First-principles data

compound  symmetry  functional  remark  excess enthalpy over a mechanical mixture of C2 InGaSTe and C2 InAlSTe [meV per atom]
In₂AlGaS₂Te₂  C2  rVV10  doubtful: it includes the strain energy of another functional's geometry  80.76